Compound  Space group  Functional  Result
alpha-rhodium(III) oxide  -  r2SCAN meta-GGA  magnetic moment per atom 0.0 μ_B/atom
Ca3 O6 V1  Cmc21, orthorhombic  PBEsol, on the structure from r2SCAN  PBEsol high-frequency dielectric constant 11.30